First-principles data

Task: estimate the ωB97X-D3(BJ) result for gaseous IrCp(CO) (name: carbonyl(cyclopentadienyl)iridium) (remark: a ground state's spin is unsure).
Answer: zero-point energy 2.525 eV

Q: What does ωB97X-D3(BJ) give for gaseous InMe(dmp)⁻ (singlet, anion of: (3-dimethylaminopropyl)(methyl)indium)?
A: The zero-point energy is 5.453 eV.

Q: What does ωB97X-D3(BJ) give for gaseous RhOF2⁺ (singlet, cation of: difluorooxorhodium) (remark: a ground state's spin is unsure)?
A: The zero-point energy is 0.199 eV.

Q: What does ωB97X-D3(BJ) give for gaseous GaH3(OMe2) (name: (dimethyl ether)trihydridogallium)?
A: The zero-point energy is 2.805 eV.

Q: What does ωB97X-D3(BJ) give for gaseous AuMe2(PMe3) (name: dimethyl(trimethylphosphine)gold)?
A: The zero-point energy is 5.068 eV.

Q: What does ωB97X-D3(BJ) give for gaseous AlCl2(dmp)⁻ (doublet, anion of: dichloro(3-dimethylaminopropyl)aluminium) (remark: the ion is at best metastable)?
A: The zero-point energy is 4.646 eV.

Q: What does ωB97X-D3(BJ) give for gaseous Si(tBu)F2⁻ (singlet, anion of: (tert-butyl)difluorosilicon)?
A: The zero-point energy is 3.422 eV.

Q: What does ωB97X-D3(BJ) give for gaseous MoPhF5 (name: pentafluoro(phenyl)molybdenum)?
A: The zero-point energy is 2.833 eV.